DFT results

Calculations on calcite-type VBO3 (R-3c) (at 300 K) with r2SCAN+U yield a median mean free path Λ of thermal energy carriers of 43 nm, a median velocity of the phonons responsible for heat conduction of 4.5 km s⁻¹ and a median relaxation time of heat-carrying phonons of 9.1 ps.